Within r2SCAN+rVV10, MoIrO₄ (Cmmm) (at 20 GPa) (remark: not the ground state) is found to have a net magnetic moment of 0.18 μB per atom.
MnP₄ (I4/mmm) (initial structure: I4/mmm) was studied in DFT-PBEsol (remark: not the ground state), where its net magnetic moment equals 0.31 μB per atom.